Calculated properties

Calculations on HCO_ad on the CoAl(110) facet terminated by both Al and Co and already bearing Al(CH3) at a surface density of 3.3 nm⁻² (0.91 nm² of surface per periodic cell) with optB88-vdW//rev-vdW-DF2 (remark: the same calculation in rev-vdW-DF2 missed its lab check on clean surfaces) yield a reaction energy to form it from the gases CH4, H2O and H2 of 0.81 eV and a shift in adsorption energy vs. the clean surface (positive if weaker) of -0.02 eV. Calculations on O_i in a-Ga-Zn-O (Ga:Zn = 1:2) (site adopting a peroxide structure at charge 0, where one O sits 1.94 and 1.94 Å from two Ga and the other 2.05 and 2.06 Å from two Zn, electron chemical potential at the CBM, energies relative to ½O2) with HISS (remark: a learned potential made the glass; not checked against measurements, and a related check on crystals missed; one site in one model) yield an E_f (q = 0) of 1.00 eV. With optB88-vdW//rev-vdW-DF2, we obtain for SiH2CH3 on the Si-terminated PtSi(011) surface (axes b < a < c) with a precoverage of 17.7 Pt per nm² (1.58 nm² of surface per periodic cell) (remark: the same calculation in rev-vdW-DF2 missed its lab check on clean surfaces; an adsorbed state may be short-lived) a reaction energy to form it from the gases CH4, SiH4 and H2 of -0.81 eV and a shift in adsorption energy vs. the clean surface (positive if weaker) of -0.01 eV. Calculations on CH2CH(CH)O adsorbed on Ir(100) with r2SCAN+rVV10//rev-vdW-DF2 (remark: the same calculation in rev-vdW-DF2 missed its lab check) yield a reaction energy to form it from the gases CH4, H2O and H2 of 2.47 eV.